When Pb3CdSTe3 [R3m] is calculated with HSE, the ΔH_f is -0.46 eV per atom.
When Tl2PbGeBr6 [R3, #146] is calculated with SevenNet-l3i5 (machine-learned potential) (remark: without LO-TO splitting), the maximum zone-center phonon frequency (no LO-TO splitting) is 187 cm-1.
When FrCs3I4 [Cmmm] (on the lattice of FrCs3Br4) is calculated with N12 (remark: without LO-TO splitting), the maximum zone-center phonon frequency (no LO-TO splitting) is 89 cm-1.
When epsilon-Ag3Sn [Pmmn] (-1% biaxial strain in the (001) plane) is calculated with GGA-PBEsol, the electronic DOS in a window of about ±0.2 eV centered on the Fermi energy is 0.272 states/eV per atom, the strain energy is 1.463 meV per atom and the direction-averaged in-plane stress σ_ip (positive for tension) is -1.252 GPa.